Computed values

r2SCAN+rVV10 with HSE06 band edges predicts that the Im-3m W (110)/P63mc Al4SiC4 (10-10) interface (remark: this method failed a lab check: a barrier's change between two metals on one substrate) has an n-type Schottky barrier height of 0.76 eV and a p-type Schottky barrier height of 1.17 eV. r2SCAN with HSE06 band edges gives CuSe2 on a 6H-SiC (0001) substrate (remark: this method failed its lab check) an n-type Schottky barrier height of 0.53 eV and a p-type Schottky barrier height of 2.38 eV. HSE06 gives O impurity on the As site at the Au(001)/GaAs(001) interface (sheet concentration of 1.56×10¹⁴ atoms/cm²) (remark: an idealized interface; the same calculation in r2SCAN failed its lab check on Si and Ge) an electron barrier height of 0.56 eV and a barrier height for hole injection from the contact of 0.79 eV. r2SCAN with HSE06 band edges gives CoSi2 on Si(001), with segregated H (remark: this method failed its lab check) an n-type Schottky barrier height of 0.58 eV and a p-type Schottky barrier height of 0.53 eV. r2SCAN with HSE06 band edges gives TiAl3 on a 6H-SiC (000-1) substrate (remark: this method failed its lab check) an n-type Schottky barrier height of 2.12 eV and a p-type Schottky barrier height of 0.79 eV. r2SCAN with HSE06 band edges gives Lu3Si5 on a β-Ga2O3 (001) substrate (remark: this method failed its lab check) an n-type Schottky barrier height of -0.30 eV and a p-type Schottky barrier height of 4.49 eV. r2SCAN with HSE06 band edges predicts that Y5Si3 on 4H-SiC(000-1) (remark: this method failed its lab check) has an n-type Schottky barrier height of 2.67 eV and a p-type Schottky barrier height of 0.46 eV. r2SCAN+rVV10 with HSE06 band edges gives the Pm-3n Nb3Sn (110)/R-3c InF3 (10-14) interface (remark: this method failed a lab check: a barrier's change between two metals on one substrate) an n-type Schottky barrier height of 0.75 eV and a p-type Schottky barrier height of 5.69 eV. r2SCAN with HSE06 band edges predicts that Pb on a N-terminated diamond (001) substrate (remark: this method failed its lab check) has an n-type Schottky barrier height of 3.42 eV and a p-type Schottky barrier height of 1.88 eV. r2SCAN+rVV10 with HSE06 band edges predicts that the Pm-3m NiAl (110)/Pmn21 Te2SO7 (110) interface (remark: this method failed a lab check: a barrier's change between two metals on one substrate) has an n-type Schottky barrier height of 2.35 eV and a p-type Schottky barrier height of 2.47 eV. r2SCAN with hybrid band edges predicts that an amorphous Be2La2O5/Si3Ge stack (remark: a learned potential made the glass; this method failed its lab check) has a conduction-band offset ΔE_c (insulator relative to the semiconductor) of 2.441 eV and a valence-band offset ΔE_v (barrier for holes) of 2.543 eV. r2SCAN+rVV10 with HSE06 band edges predicts that I4/mmm NbGa3(001) on Pnma SrHfO3(010) (remark: this method failed a lab check: a barrier's change between two metals on one substrate) has an n-type Schottky barrier height of 1.91 eV and a p-type Schottky barrier height of 3.83 eV. r2SCAN+rVV10 with HSE06 band edges gives the P-3m1 PtSe2 (0001)/Pn-3m Ag2O (110) interface (remark: this method failed a lab check: a barrier's change between two metals on one substrate) an n-type Schottky barrier height of 0.58 eV and a p-type Schottky barrier height of 0.45 eV. r2SCAN+rVV10 with HSE06 band edges gives Fm-3m Cu(111) on R-3m RbErS2(0001) (remark: this method failed a lab check: a barrier's change between two metals on one substrate; 4f levels left out) an n-type Schottky barrier height of 2.88 eV and a p-type Schottky barrier height of 0.29 eV. HSE06 gives selenium replacing silicon at the interface of C54 TiSi2(311) on Si(111) (sheet concentration of 1.3×10¹⁴ atoms/cm²) (remark: an idealized interface; the same calculation in r2SCAN failed its lab check) an electron barrier height of 0.40 eV and a barrier height for hole injection from the contact of 0.75 eV. r2SCAN with hybrid band edges gives an amorphous Al0.9La0.1O1.5/monolayer MoS2 stack (remark: a learned potential made the glass; this method failed its lab check) a conduction-band offset ΔE_c (insulator relative to the semiconductor) of 2.324 eV and a valence-band offset ΔE_v (barrier for holes) of 2.651 eV. r2SCAN+rVV10 with HSE06 band edges gives I4/mmm HfH2(112) on Pm-3m Ca3SnO(100) (remark: this method failed a lab check: a barrier's change between two metals on one substrate) an n-type Schottky barrier height of 0.62 eV and a p-type Schottky barrier height of -0.38 eV. r2SCAN+rVV10 with HSE06 band edges predicts that the ZrO2 (101) (tetragonal zirconia type)–Ti (0001) interface has an n-type Schottky barrier height of 1.26 eV. r2SCAN+rVV10 with HSE06 band edges predicts that the Fdd2 Y3Ge5 (011)/Pmc21 InGaN2 (100) [wurtzite (11-20)] interface (remark: this method failed a lab check: a barrier's change between two metals on one substrate) has an n-type Schottky barrier height of -0.07 eV and a p-type Schottky barrier height of 1.67 eV. r2SCAN+rVV10 with HSE06 band edges predicts that Li(110) on ThO2(110) (fluorite structure) has an n-type Schottky barrier height of 1.57 eV. r2SCAN with HSE06 band edges gives MoN on a 3C-SiC (001) substrate (remark: this method failed its lab check) an n-type Schottky barrier height of -0.03 eV and a p-type Schottky barrier height of 2.25 eV. r2SCAN with HSE06 band edges predicts that YGa2 on a 6H-SiC (000-1) substrate (remark: this method failed its lab check) has an n-type Schottky barrier height of 1.66 eV and a p-type Schottky barrier height of 1.25 eV. r2SCAN with hybrid band edges predicts that amorphous Si0.9Zn0.1O1.9 on monolayer MoS2 (remark: a learned potential made the glass; this method failed its lab check) has a conduction-band offset ΔE_c (insulator relative to the semiconductor) of 2.503 eV and a valence-band offset ΔE_v (barrier for holes) of 4.311 eV. r2SCAN+rVV10 with HSE06 band edges predicts that TiAl(101) on SnO2(100) (rutile structure) (remark: the interface didn't stay intact) has an n-type Schottky barrier height of -0.56 eV. r2SCAN+rVV10 with HSE06 band edges predicts that P63/mmc Tc(10-11) on Pnma YF3(010) (remark: this method failed a lab check: a barrier's change between two metals on one substrate) has an n-type Schottky barrier height of 3.43 eV and a p-type Schottky barrier height of 6.88 eV. r2SCAN+rVV10 with HSE06 band edges gives the R-3m MoB2 (01-12)/Fm-3m HfO2 (111) interface (remark: this method failed a lab check: a barrier's change between two metals on one substrate) an n-type Schottky barrier height of 1.95 eV and a p-type Schottky barrier height of 3.48 eV. r2SCAN with HSE06 band edges predicts that ZrIr3 on a ZnO (0001) substrate (remark: this method failed its lab check) has an n-type Schottky barrier height of -1.15 eV and a p-type Schottky barrier height of 3.65 eV. r2SCAN+rVV10 with HSE06 band edges predicts that I4/mmm VNi3(001) on Cmc21 Gd3GaO6(110) (remark: this method failed a lab check: a barrier's change between two metals on one substrate; 4f levels left out) has an n-type Schottky barrier height of 2.09 eV and a p-type Schottky barrier height of 3.24 eV. r2SCAN with HSE06 band edges predicts that Nb3Ga on H-terminated diamond(110) (remark: this method failed its lab check) has an n-type Schottky barrier height of 4.82 eV and a p-type Schottky barrier height of 0.47 eV. r2SCAN with HSE06 band edges gives Hf2Cu on an AlP (110) substrate (remark: this method failed its lab check) an n-type Schottky barrier height of 0.48 eV and a p-type Schottky barrier height of 1.78 eV. r2SCAN with hybrid band edges predicts that amorphous Si0.9Ba0.1O1.63N0.18 on GaN (remark: a learned potential made the glass; this method failed a lab check: barrier for electrons) has a conduction-band offset ΔE_c (insulator relative to the semiconductor) of 3.593 eV. r2SCAN+rVV10 with HSE06 band edges predicts that I4/mmm MoSi2(110) on P41212 TeO2(110) (remark: this method failed a lab check: a barrier's change between two metals on one substrate) has an n-type Schottky barrier height of 2.21 eV and a p-type Schottky barrier height of 1.91 eV.